Calculated properties

1. unsupported (-111) nanosheet comprising 6 cationic layers of m-ZrO2 (P21/c), 2×1 cell, bare, 2 Al and 1 V_O per 89 Å² cell with Al substituted for Zr, dopants in the outermost cation layer: r2SCAN+rVV10 (remark: this method missed its lab check) E_seg (referenced to the film center, negative if favorable) -1.002 eV per Al